When the (301) surface of CoOs2B2 (P4/mbm) is calculated with r2SCAN meta-GGA, the surface energy γ is 2.45 J m-2.
When a dilute As impurity in monoclinic Hf<sub>5</sub>TaC<sub>4</sub> (C2/m, No. 12) is calculated with r2SCAN meta-GGA, the enthalpy of solution of As substituting for C is -0.20 eV, the enthalpy of solution of As substituting for C at the solubility limit is 2.44 eV and the ΔV per As-for-C substitution is 14.9 Å3.